{"formula": "CuAu-ordered Ga₀.₅Al₀.₅N", "xc": "PBEsol", "lowest optical phonon frequency at Γ (imaginary shown as negative) [1/cm]": 251.5, "lattice thermal conductivity at room temperature, averaged over x, y and z [W/mK]": 132.3, "κ_L perpendicular to c at room temperature [W/mK]": 144.9, "isotopically pure lattice thermal conductivity κ_pure at room temperature, averaged over x, y and z [W/mK]": 141.0}